Simulation summary

Formula; Space group; System; Functional; Remark; Result; experiment
plumbous iodide; -; 2D sheet, -1% biaxial strain in its plane; rSCAN; -; CBM effective mass 0.28 m_e; -
Sc6MgZnO2; Fm-3m, no. 225; -; r²SCAN+D3(BJ); -; V/N 16.9 Å^3/atom; -
Pt2CoPdNi4Si4; Pmm2, no. 25; -; HSE; doubtful: it includes the strain energy of another functional's geometry; ΔE vs. I4mm order -10.95 meV/atom; -
Pb4Ga4GeS12; P-421c, no. 114; -; GW (G₀W₀@PBE); -; computed VBM–CBM gap 2.93 eV; band gap 2.35 eV (tetragonal, approximate)
Pd3In7; Im-3m, no. 229; -; r²SCAN; doubtful; electronic DOS in a window of about ±0.4 eV centered on the Fermi energy 0.271 states/eV per atom; -
CsHSb2MoO9; P21/c; -; r²SCAN+rVV10; doubtful: it includes the strain energy of another functional's geometry; formation enthalpy -1.73 eV per atom; -
Ru4CuAl5; P4/mmm, no. 123; +3% uniaxial strain along [100]; TASK; -; computed VBM–CBM gap 0.00 eV; -
SrCuF4; I41/a, no. 88; -; SOGGA; -; net magnetic moment μ 0.17 μB per atom; -